PBE run on MnPtTe₂ (P3̄m1), (101̄0) surface, film thickness 11.1 Å finished: vacuum work function = 4.7 eV
r2SCAN run on ordered RuGe₀.₅Si₀.₅ (P4/mmm), (110) surface, film thickness 6.3 Å finished: vacuum work function = 4.8 eV